Calculated properties

formula  space group  method  result
K$_{11}$Cd$_{2}$Sb$_{5}$  P$\bar{1}$, No. 2  r2SCAN+rVV10  average volume of potassium atoms by Bader partitioning 25.8 Å3; average volume of cadmium atoms by Bader partitioning 31.8 Å3; average volume of antimony atoms by Bader partitioning 65.8 Å3
C$_{12}$H$_{22}$Co$_{5}$O$_{14}$  P$\bar{1}$, No. 2  r2SCAN+rVV10 shifted to the HSE06 gap  n(589 nm) at 58° from the b axis 1.58; 589 nm refractive index for polarization 30° off the c-axis 1.62; refractive index at 589 nm in a direction 32° from the a axis 1.69